DFT results

- CuNi2Co4 (P3m1), Ru on the Co site (site 6 of 8), Ru doping level: 4.17%: r²SCAN density of states within about 0.4 eV of the Fermi level 0.828 states/eV per atom, spin polarisation near the Fermi level -62.12 %, net spin moment of the cell 50.97 μB, largest spin moment on one atom 1.994 μB